First-principles data

At the r2SCAN level, amorphous Si82Mg18 oxide (remark: a learned potential made the glass) shows an ε_s of 4.67.

At the r²SCAN+rVV10 level, amorphous Sb31As8S51Se10 (remark: a learned potential made the glass) shows a mass density of 4.105 g cm⁻³, a Young modulus of 19.1 GPa, an average distance between bonded atoms of 2.481 Å and a per-atom formation energy of -0.163 eV per atom.

According to r²SCAN+rVV10, 66.7ZnO·30.8HfO2·2.6In2O3 glass (remark: a learned potential made the glass) has a mass density of 7.099 g cm⁻³, a Young modulus of 109 GPa, a cation coordination number (mean) of 4.84, an average distance between bonded atoms of 2.041 Å and a per-atom formation energy of -2.38 eV per atom.

According to r2SCAN, 39SiO2·39SrO·22MgO glass (remark: a learned potential made the glass) has a computed bandgap with tail states of 4.20 eV.